First-principles data

When NbWGe2Si2 in Amm2 is calculated with PBE, the enthalpy of formation is -0.24 eV/atom.
We ran PBEsol on the CSi4(010) surface in C2/m, monoclinic (3.5 Å film) and found that its surface energy is 0.88 J/m^2.
We ran r2SCAN on the ordered Zr0.5Ti0.5O2(010) surface in P21/m, monoclinic (7.7 Å film) and found that its electron affinity is 3.47 eV.
When the RhMnS4(010) surface in P21/c, monoclinic (8.2 Å film) is calculated with vdW-DF-C09 (remark: doubtful: it includes the strain energy of another functional's geometry), the surface energy is 1.58 J/m^2.
We ran PW91 on the ordered WGe0.5Si1.5(010) surface in Amm2, orthorhombic (4.6 Å film) and found that its work function Φ is 4.74 eV.
We ran PBEsol on Hg2P3Cl in C2/c and found that its volume is 21.6 Å³ per atom.
When Sn_Al in aluminum thiophosphate in P-42c, tetragonal (1 in 4) is calculated with PBEsol+D3(BJ), the calculated widest gap in the density of states around E_F is 1.167 eV and the calculated E_gap (HOMO-LUMO) is 0.033 eV.
When the (11-20) surface of GaAlP2 in R3m (3.9 Å film) is calculated with PBE, the average nearest-neighbor distance is 2.302 angstrom, the separation of the film's two opposite outermost atomic planes is 2.335 angstrom and the minimum interatomic distance is 2.301 angstrom.
When Zr2Sn3Se10 in C2/m, monoclinic is calculated with r2SCAN+rVV10 (remark: doubtful: it includes the strain energy of another functional's geometry), the enthalpy of formation is -0.84 eV/atom.
When O_i[0] in ordered ZnSe0.5Te0.5 in Cm, monoclinic (under -1.5% of biaxial strain in the (11-20) plane, 32-atom cell) is calculated with r2SCAN+rVV10, the calculated widest gap in the density of states around E_F is 1.110 eV and the calculated E_gap (HOMO-LUMO) is 1.110 eV. Experimentally, undoped ZnSe0.5Te0.5 (alloy, F-43m) has a band gap of 2.12 eV.
When the CoAg(11-20) surface in R-3m, rhombohedral (6.8 Å film) is calculated with PBE, the total magnetic moment per atom is 0.89 μ_B/atom.
When Se_S (site 2 of 4) in 8H-zinc sulfide (1 in 24) is calculated with PBE, the substitution energy is 0.29 eV.
We ran LDA on ordered MoS1.5Te0.5 in P3m1, trigonal and found that its calculated widest gap in the density of states around E_F is 0.204 eV and its calculated E_gap (HOMO-LUMO) is 0.204 eV.
When the cesium triiodide(010) surface in Pnma, orthorhombic (13.6 Å film) is calculated with PBE0@PBE, the electron affinity is 3.31 eV.
When PdNiSi in Amm2, orthorhombic is calculated with SevenNet-0 (machine-learned potential) (remark: doubtful: it relaxed to a cell whose proportions differ from the given one's by over 8%), the lowest Γ-point phonon frequency excluding acoustic modes (imaginary reported as negative) is 49.62 1/cm.
We ran rev-vdW-DF2 on Bi substituting for Ge (site 3 of 3) in GeSiC2 in Amm2 (1 in 8) and found that its a-axis lattice constant is 6.568 angstrom, its length of lattice vector b is 6.395 angstrom, its c is 11.09 angstrom, its average bond length at the dopant site (3 nearest neighbors) is 2.059 angstrom and its relative change in volume per atom is -0.808 %.